First-principles data

At the r²SCAN level, GaYO3 (C2/m) shows a minimum pair distance r_min around Ga sites of 1.832 Å.

According to GGA-PBE, beta-gallium has a minimum pair distance r_min around Ga sites of 2.755 Å.

According to GGA-PBE, monoclinic gallium oxide has a minimum pair distance r_min around Ga sites of 1.858 Å.